Computed values

Calculations on Ga$_{4}$AlBN$_{6}$ (space group P3m1) with GW (G0W0 from HSE06) yield a calculated VBM–CBM gap of 4.15 eV.
With PBEsol, we obtain for Zn$_{2}$Al$_{3}$ (space group P$\bar{3}$m1) an electronic density of states near the Fermi level (within about 0.2 eV) of 0.387 states/eV per atom.
Calculations on C$_{6}$Cl$_{4}$S$_{6}$Ru$_{2}$ (space group C2/m) (at 2 GPa) with r2SCAN+rVV10 yield a volume of 23.1 Å³/atom.
Calculations on Mn4FeRu3Ni4Ga4 (space group P-43m) (+0.75% uniaxial strain along [111]) with r2SCAN+rVV10 yield a net magnetization of 1.03 μB/atom.
With r²SCAN, we obtain for Mg$_{2}$Pt$_{9}$Pd (space group P4/mmm) a calculated VBM–CBM gap of 0.00 eV.
With rev-vdW-DF2, we obtain for C$_{3}$ClN (space group P2$_{1}$/m) a volume of 17.3 Å³/atom.
Calculations on Y$_{3}$TiO$_{6}$ (space group R3) with MS1 (remark: doubtful: it includes the strain energy of another functional's geometry) yield a ΔE$_{f}$ of -3.51 eV/atom.
Calculations on GeH3BCl5NSi (space group P21/m) (at 1 GPa) with HSE06+D3 yield a lattice parameter a of 7.391 angstrom, a lattice constant b of 6.808 angstrom, a unit-cell parameter c of 9.077 angstrom, a mass per unit volume of 2.225 g/cm³, a mean nearest-neighbor separation of 1.680 angstrom and a distance from silicon to the closest atom in its first coordination shell of 1.709 angstrom.
With HSE06, we obtain for NaAlTiSe4 (space group I-4) a calculated minimum direct energy gap of 2.574 eV and an optical transition energy (median) of 5.550 eV.
Calculations on NbCu$_{7}$ (space group Fm$\bar{3}$m) with PBEsol yield a DOS spin polarization near E$_{F}$ of 26.04 %.
With PBEsol, we obtain for GaAlO$_{3}$ (space group Pnma) an optical transition energy (median) of 10.16 eV.
Calculations on ordered PbS$_{0.5}$Te$_{0.5}$ (space group P2/m) with PET-OMat-S (machine-learned potential) yield a configurational energy (C2/m ordering taken as zero) of 45.30 meV per atom.
With r2SCAN+rVV10, we obtain for beta-SnSe (space group Cmcm) (-1% uniaxial strain parallel to [001]) a largest Se–ligand distance in the first coordination shell of 3.002 angstrom and an average Poisson strain of 0.275 %.
With PET-OMat-S+D3(BJ) (machine-learned potential), we obtain for Mg3Zn3S2Se4 (space group P3m1) (at 4 GPa) a volume of 21.7 Å³/atom.
Calculations on ZrCd$_{2}$ (space group I4$_{1}$/amd) with PBEsol yield an electronic density of states near the Fermi level (within about 0.4 eV) of 0.872 states/eV per atom.
Calculations on antifluorite Li$_{2}$S (space group Fm$\bar{3}$m) with r²SCAN yield a shear modulus (VRH average) of 34.40 GPa, a VRH Young's modulus of 80.81 GPa, a C$_{11}$ of 86.08 GPa, a C$_{12}$ of 19.02 GPa and a C$_{44}$ of 35.00 GPa.